First-principles data

* CsCNS (Pnma): HSE computed widest gap near the Fermi level 5.447 eV, computed gap between filled and empty levels 5.447 eV
* 3C-aluminum nitride, neutral vacant Al site, cell size N_atoms = 32: HSE06@PBE computed widest gap near the Fermi level 2.362 eV, computed gap between filled and empty levels 1.230 eV, net spin moment of the cell 3 μB, largest spin moment on one atom 0.223 μB [experimental value: undoped AlN (zinc blende, F-43m): band gap = 5.34 eV (indirect)]